Calculated properties

According to DFT-PBEsol, the (110) surface of W in Im-3m (4.5 Å film) has a work function of 4.69 eV. Measurements on the (110) surface of W (Im-3m) find a work function of 5.44 eV (single crystal, (110) face, measured with Sr atomic beam, hot surface, surface ionisation).
According to DFT (r2SCAN), Cd2Mg2STe3 in Pmm2 has a lattice constant a of 4.494 Å, a lattice constant b of 9.002 Å and a lattice constant c of 6.233 Å.
According to DFT (LDA), the (11-20) AlGaNP surface in P3m1 (thickness t = 5.3 Å) has an electron affinity of 4.68 eV.
According to DFT (r2SCAN), the (001) surface of FeB in Pnma (9.9 Å film) has a magnetic moment of 0.97 μB per atom.